Simulation summary

| formula | space group | system | theory | remark | result |
|---|---|---|---|---|---|
| HfRh6Sb | P4/mmm | - | LDA | - | density of states within about 0.4 eV of the Fermi energy 0.783 states/eV per atom |
| Nb2Mo3S7Se3 | - | two-dimensional crystal | r²SCAN | doubtful | EA 5.86 eV |
| TaNi14Zn | P4/mmm | - | r²SCAN | - | density of states within about 0.4 eV of the Fermi energy 0.962 states/eV per atom; spin polarization near E_F -67.63 %; largest local spin magnetic moment μ_spin 0.989 Bohr magnetons |
| BaMgCu2 (10-10) | P6_3/mmc | film thickness 7.8 Å | r2SCAN+rVV10+SOC | doubtful | density of states within about 0.2 eV of the Fermi energy 0.458 states/eV per atom |
| β-W-type Nb3In | - | Ti at the Nb position, 1 out of 24 | r²SCAN | - | cell parameter a 5.305 angstrom; average distance from the dopant site to its 14 nearest neighbors 3.087 angstrom; relative variation of the volume per atom -0.080 % |
| ZrAgAl (11-20) | P6_3/mmc | film thickness 9.1 Å | MS0 | doubtful: it includes the strain energy of another functional's geometry | γ_surf 1.63 J/m² |
| Ba2WInO6 | Fm-3m | neutral H interstitial, 30-atom supercell, referenced to the pure elements | HSE | doubtful: it includes the strain energy of another functional's geometry | formation enthalpy 1.87 eV |
| Cu4ZnAl (010) | C2/m | film thickness 7.0 Å | r²SCAN | - | γ_surf 1.69 J/m² |
| V4Au2CN (10-10) | P-3m1 | film thickness 10.1 Å | r²SCAN | doubtful: the cells may be in different spin or electronic states, so their differences needn't come from the stated change | γ_surf 2.51 J/m² |
| Ta3Ru4Cu | Pmmm | neutral vacant Cu site, supercell size: 32 atoms | HSE | - | density of states within about 0.4 eV of the Fermi energy 0.202 states/eV per atom |
| LaYBi (100) | P4/nmm | film thickness 6.9 Å | HSE | - | density of states within about 0.2 eV of the Fermi energy 1.053 states/eV per atom |
| SrLaCo | Cmcm | - | GGA-PBEsol | - | lowest ω_opt(Γ) (< 0 if imaginary) 43.22 cm-1 |
| V2TiMoS8 | Pmm2 | P at the S position (next to 2 Mo and 1 V), x_P = 6.25% | rVV10 | doubtful: the cells may be in different spin or electronic states, so their differences needn't come from the stated change | spin polarization near E_F 20.15 %; net spin magnetic moment per cell 1.692 Bohr magnetons |
| Nb2Mo2CN3 (110) | P2/m | film thickness 7.6 Å | HSE | - | E_vac − E_F 3.60 eV |
| Zr3Cr8Al | P3m1 | neutral vacant Zr site (next to 12 Cr and 4 Zr), 36-atom supercell, referenced to the pure elements | HSE | doubtful: it includes the strain energy of another functional's geometry | formation enthalpy 4.54 eV |
| AgCrTe2 (10-10) | R-3m | film thickness 3.4 Å | r²SCAN | - | E_vac − E_F 5.13 eV |